Simulation summary

gaseous CuCl(NH3), name: amminechlorocopper by binary-encounter-Bethe (BEB) theory on G0W0 levels//ωB97X-D3(BJ) (remark: not checked against measurements) -> Maxwellian electron-impact ionization rate coefficient at T$_{e}$ = 2 eV 4.1e-16 m³/s, Maxwellian electron-impact ionization rate coefficient at T$_{e}$ = 3 eV 2.7e-15 m³/s, Maxwellian electron-impact ionization rate coefficient at T$_{e}$ = 5 eV 1.5e-14 m³/s, Maxwellian electron-impact ionization rate coefficient at T$_{e}$ = 10 eV 7e-14 m³/s
wurtzite GaN, Fe–N defect pair (Fe$_{\mathrm{Ga}}$–N$_{\mathrm{i}}$), charge -1, spin 3/2, about Cs symmetry, nucleus: Ga with 4 N at 1.86 to 1.94 Å, 3.35 Å from the atom with the most spin, mean of 2 alike by DD-PBE0 on HSE06 geometries -> e²qQ/h for ⁶⁹Ga -14.5 MHz, net spin within the atom's Voronoi cell 0.003 electrons
crystalline LaF$_{3}$ [P-3c1], etch reaction LaF3(s) + NH3(g) → LaF2(NH2)(g) + HF(g) by r²SCAN+rVV10 -> overall reaction energy, normalised to the number of atoms removed 6.14 eV
(111) surface of CaF$_{2}$, top Ca atom (originally bonded to 7 F) carrying 1 Me2amd (the surface has 1 F fewer; Me2amd = N,N'-dimethylacetamidinate), 1.52 nm² cell by r²SCAN+rVV10 -> Bader charge of the Ca atom 1.69 e, total net charge on the ligands (Bader) -0.79 e, outward shift of the Ca atom 0.10 Å, smallest bond length linking the calcium atom to the surface 2.32 Å, CN of Ca to the surface (remaining bonds, excluding ligands) 6